Computed values

Compound; Space group; Case; Method; Remark; Hf 4f XPS binding energy shift from the pristine host (initial-state approximation, one atom 3.2 Å away from the defect center) [eV]; Hf 4f XPS binding energy shift from the pristine host (initial-state approximation, one atom 4.4 Å away from the defect center) [eV]; Hf 4f XPS binding energy shift from the pristine host (initial-state approximation, one atom 4.6 Å away from the defect center) [eV]
monoclinic hafnium dioxide; P21/c; Zr_Hf–Nb_Hf, in the q = +1 charge state; r²SCAN; such values missed their lab check, which had only other elements; 0.29; 0.25; 0.29